- Ba₃Al₂P₄ (C2/c, No. 15): r²SCAN shear modulus G 22 GPa, Young's modulus 57 GPa
- Ba₂CuScO₄ (P4/mmm, No. 123), gap: HSE06, wavelength: 589, thickness: 500: an independent-particle absorption spectrum (r2SCAN, shifted to HSE06's gap) computed blueshift of the optical absorption onset from the electronic band gap 0.13 eV, index of refraction at 589 nm 2.10, double refraction for 589 nm light 0.016
- TiV₂C₂ (R3̄m, No. 166), element: C: r2SCAN, harmonic r2SCAN rms vibrational amplitude of C per Cartesian direction at 298 K 0.057 Å
- Zn₃SbI₃ (Pm, No. 6), carriers: both: HSE06 with spin-orbit coupling where it matters m_e* 0.24 m0
- Ho(SH)S (P2₁/m, No. 11): Boltzmann equation in the hybrid HSE06 average phonon linewidth as a percentage of frequency at 300 K from a BTE calculation at the HSE06 level 33.44 %
- Ti2VC3 (P-3m1): r²SCAN bulk elastic modulus 283 GPa
- Lu3Co11B4 (P6/mmm): r²SCAN TDDFT absorption depth at 30.4 nm 10.9 nm, TDDFT absorption depth at 58.4 nm 9.0 nm, TDDFT reflectance at 30.4 nm 2.32 %, TDDFT reflectance at 58.4 nm 10.1 %
- ordered AuTe₀.₅S₀.₅ (Cm, No. 8): AMSET without the carriers' screening of phonons (r2SCAN's bands fitted to HSE06's, with spin-orbit coupling) n-type Seebeck coefficient S (10¹⁹ cm⁻³, 900 K, AMSET) -220 μV/K, Fröhlich scattering rate for electrons in the pristine material at 900 K 21.8 per ps, Fröhlich scattering fraction for electrons in the impurity-free crystal at 900 K 59 %
- LiNi₂Si (331) surface (Fm3̄m, No. 225), spin polarization neglected: r²SCAN electron work function 3.76 eV
- Ti₄Mn₃Pt (Pmmm, No. 47): r2SCAN, for the best-conducting or the mean polarisation (remark: above a zero of ε1 at 0.88 eV that is too damped to count) E_pl of the lowest plasmon mode (best-conducting or average polarization) 14.90 eV
- Th5Sn4 (P63/mcm): r2SCAN+rVV10 mass per unit volume 10.22 g/cm³, formation energy with respect to competing phases -42 meV per atom, cohesive energy of the solid 5.76 eV per atom, Fermi-level density of states 0.66 per eV per atom
- ordered Hf₀.₂₅Zr₀.₇₅N (R3̄m, No. 166): the Boltzmann equation for a metal (on r2SCAN's electron-phonon coupling, with PBEsol's spin-orbit correction) electron MFP at 300 K (r²SCAN, incl. SOC correction if any) 4.6 nm, phonon-limited electrical resistivity at 300 K (r2SCAN, including any spin-orbit correction) 17.46 μΩ cm, r2SCAN resistivity of a square wire of width 8 nm at 300 K, including any spin-orbit correction 25.6 μΩ cm, Drude relaxation time at 300 K (r2SCAN, with any spin-orbit correction) 4.4 fs, r2SCAN electrical resistivity anisotropy ratio (max/min, including any SOC correction) 1.14, electrical resistivity due to phonon scattering at 300 K in the direction of highest conductivity (r²SCAN plus any spin-orbit coupling correction) 16.77 μΩ cm
- iron metagermanate clinopyroxene: r2SCAN+U magnetic moment per atom 0.00 μB/atom
- Nb5Ga3 (I4/mcm): revTPSS magnetic moment per atom 0.00 μB/atom
- LaBiF₆ (Amm2, No. 38): DD-r2SCANH with spin-orbit coupling difference between the lowest direct and fundamental band gaps (E_dir − E_g) in DD-r2SCANH 0.02 eV
- Ba₂CoO₃ (Immm, No. 71): r2SCAN+rVV10 mean atomic volume 17.1 Å^3/atom